Simulation summary

Crystal; Space group; Theory; Result; experimental value
Na2LiAuTe2; Ibam; r2SCAN meta-GGA; "density 4.83 g/cm³; energy above competing phases 29 meV/atom; cohesive energy 2.82 eV/atom"; -
CsBiF6; R-3; r2SCAN meta-GGA; "density 5.05 g/cm³; energy above competing phases -128 meV/atom; cohesive energy 3.44 eV/atom"; -
Ca(SCN)2; C2/m; r2SCAN+rVV10; "density 1.95 g/cm³; cohesive energy 5.29 eV/atom"; -
Pd3Ga5Si; Imm2; r2SCAN meta-GGA; "density 7.57 g/cm³; energy above competing phases 50 meV/atom; cohesive energy 3.86 eV/atom; states at Fermi level 0.31 per eV per atom"; -
BiTh2O2; I4/mmm; r2SCAN meta-GGA; "density 11.06 g/cm³; energy above competing phases -17 meV/atom; cohesive energy 6.80 eV/atom; states at Fermi level 0.02 per eV per atom"; -
Er3TlB; Pm-3m; r2SCAN meta-GGA; "density 9.77 g/cm³; energy above competing phases 83 meV/atom; states at Fermi level 0.88 per eV per atom"; -
ScMo2B6; R-3m; r2SCAN meta-GGA; "density 5.97 g/cm³; cohesive energy 6.46 eV/atom; states at Fermi level 0.204 per eV per atom"; -
hexagonal La2O2S; P-3m1; r2SCAN meta-GGA; density 5.68 g/cm³; density 5.77 g/cm³
LiBaSb; P63/mmc; r2SCAN+rVV10; "density 4.66 g/cm³; energy above competing phases -69 meV/atom; cohesive energy 3.36 eV/atom"; -
CsScTi2O6; Imm2; r2SCAN meta-GGA; "density 4.07 g/cm³; energy above competing phases 24 meV/atom; cohesive energy 6.38 eV/atom"; -
Sc3Ga5O12; Pc; r2SCAN meta-GGA; "density 5.06 g/cm³; energy above competing phases 22 meV/atom; cohesive energy 5.75 eV/atom"; -
K3AuSn4; Pmmn; r2SCAN meta-GGA; "density 4.51 g/cm³; energy above competing phases -42 meV/atom; cohesive energy 2.76 eV/atom"; -
Pd5AlP; P4/mmm; r2SCAN meta-GGA; "density 9.55 g/cm³; energy above competing phases -31 meV/atom; cohesive energy 4.60 eV/atom; states at Fermi level 0.13 per eV per atom"; -
ScAlSi; Cmcm; r2SCAN meta-GGA; "density 3.23 g/cm³; energy above competing phases 10 meV/atom; cohesive energy 4.71 eV/atom; states at Fermi level 0.30 per eV per atom"; -
Na4Al3Si3O12Cl; P-43n; r2SCAN+rVV10; "density 2.33 g/cm³; energy above competing phases -14 meV/atom; cohesive energy 5.80 eV/atom"; density 2.3 g/cm³ (sodalite)
PbIBr; Aem2; rev-vdW-DF2; "density 6.81 g/cm³; energy above competing phases 47 meV/atom"; -
SrPbS2; R-3m; vdW-DF-cx; density 5.61 g/cm³; -
SrCuPH; P4/nmm; r2SCAN meta-GGA; "density 4.54 g/cm³; energy above competing phases 62 meV/atom; cohesive energy 3.51 eV/atom; states at Fermi level 0.37 per eV per atom"; -
Al2TeO6; P312; r2SCAN+rVV10; "density 5.38 g/cm³; cohesive energy 5.34 eV/atom"; -
Li2SrMg2Pt; P-3m1; r2SCAN meta-GGA; "density 3.98 g/cm³; energy above competing phases 30 meV/atom; cohesive energy 2.75 eV/atom; states at Fermi level 0.52 per eV per atom"; -
CaIn2Sn; P4/mmm; r2SCAN meta-GGA; "density 6.19 g/cm³; energy above competing phases 38 meV/atom; cohesive energy 2.94 eV/atom; states at Fermi level 0.44 per eV per atom"; -
Mg(SCN)2; C2/m; r2SCAN meta-GGA; "density 1.81 g/cm³; energy above competing phases 186 meV/atom; cohesive energy 4.93 eV/atom"; -
Sn2TaMoS4; P-6m2; rev-vdW-DF2; "density 6.40 g/cm³; energy above competing phases 55 meV/atom; states at Fermi level 0.46 per eV per atom"; -
ZrBeB; P-6m2; DFT (PBEsol); "density 5.35 g/cm³; states at Fermi level 0.37 per eV per atom"; -